First-principles data

- LiSr2Si3 (Fddd, no. 70), (001) face, top layer half a layer of Sr, then LiSi3: DFT-r2SCAN workfunction 2.01 eV
- Cu3Si (I4/mmm), (101) surface, ending in half a plane of Si over Cu: DFT-r2SCAN workfunction 4.71 eV
- delta-WN, (10-10) face, top layer N, then W: DFT-r2SCAN workfunction 5.03 eV [lab value: WN (phase not stated): work function 5 eV]
- MnV4Se8 (F-43m, no. 216), (111) face, top layer V, then 3 Se: DFT-r2SCAN workfunction 4.20 eV
- Mg3In (P63/mmc), (10-11) surface, ending in MgIn over 2 Mg: DFT-r2SCAN workfunction 3.88 eV
- NiTa3S6 (P6322), (10-10) surface, ending in NiTa2S4 over Ta2S4: DFT-r2SCAN workfunction 4.55 eV
- Li2LaTa2O7 (I4/mmm), (103) surface, ending in O over O and Li: DFT-r2SCAN workfunction 2.64 eV
- Ba4Si23 (Pm-3n), (211) surface, ending in half a plane of Si over BaSi3: DFT-r2SCAN workfunction 3.84 eV
- Ta2Se (P4/nmm), (001) surface, ending in Se over Ta: r2SCAN+rVV10 workfunction 3.75 eV
- LaCr2Al20 (Fd-3m, no. 227), (111) face, top layer La, then 3 Al: DFT-r2SCAN workfunction 3.35 eV
- HfTi5C5 (C2/m, no. 12), (001) face, top layer half a layer of Ti, then TiC: DFT-r2SCAN workfunction 3.13 eV
- double perovskite LiBa2OsO6, (111) face, top layer BaO3, then Os: DFT-r2SCAN workfunction 3.61 eV
- Y4N3 (R-3m, no. 166), (01-111) face, top layer Y, then N: r2SCAN+rVV10 workfunction 2.57 eV
- Sc3AuGa5 (P-62m, no. 189), (11-21) face, top layer AuGa, then Sc: DFT-r2SCAN workfunction 4.42 eV
- W2FeB2 (P4/mbm, no. 127), (110) face, top layer W, then 2 Fe: DFT-r2SCAN workfunction 4.64 eV
- VSe5 (Cmcm, no. 63), (010) face, top layer 2 Se, then Se: r2SCAN+rVV10 workfunction 4.54 eV
- Mo4Co2C (Fd-3m), (111) surface, ending in 3 Co over 3 Mo: DFT-r2SCAN workfunction 4.46 eV
- B20 OsSi, (111) face, top layer Si, then 3 Os: DFT-r2SCAN workfunction 5.19 eV
- Y6In2C (Fm-3m), (110) surface, ending in half a plane of Y over Y2In2C: DFT-r2SCAN workfunction 3.21 eV
- α-MoB2, (10-11) face, top layer B, then Mo: DFT-r2SCAN workfunction 4.94 eV
- ErPtAl (Pnma, no. 62), (101) face, top layer ErPt, then Er: DFT-r2SCAN workfunction 3.23 eV
- Zr9Pt11 (I4/m, no. 87), (101) face, top layer ZrPt, then Pt: DFT-r2SCAN workfunction 3.97 eV
- Ti5B6 (Cmmm, no. 65), (021) face, top layer Ti, then Ti and B: DFT-r2SCAN workfunction 2.92 eV
- Pr2Co2I (P6_3/mmc, no. 194), (10-11) face, top layer Pr, then Co, Co, Pr and I: r2SCAN+rVV10 workfunction 3.03 eV
- MoNiP8 (P-31c, no. 163), (0001) face, top layer half a layer of Ni, then P: DFT-r2SCAN workfunction 4.70 eV
- Sr2LuIrO6 (P21/c), (010) surface, ending in O over O: DFT-r2SCAN workfunction 4.33 eV
- La3Ni2P2N3 (I4/mmm, no. 139), (101) face, top layer half a layer of La, then N and La: DFT-r2SCAN workfunction 1.97 eV
- ScRh4In3 (I4/mmm, no. 139), (101) face, top layer half a layer of Rh, then In, Rh, In, Rh and Sc: DFT-r2SCAN workfunction 4.59 eV
- LaMnIrSi2 (I-4m2, no. 119), (101) face, top layer Mn, then Si: DFT-r2SCAN workfunction 4.21 eV
- spinel CuCr2Se4, (111) face, top layer Cr, then Cu: DFT-r2SCAN workfunction 3.88 eV
- Heusler Pd2MnAl (Fm-3m), (110) surface, ending in Pd2MnAl over Pd2MnAl: DFT-r2SCAN workfunction 4.56 eV
- Cu4P3Se4 (P-1, no. 2), (101) face, top layer CuSe, then P: DFT-r2SCAN workfunction 5.14 eV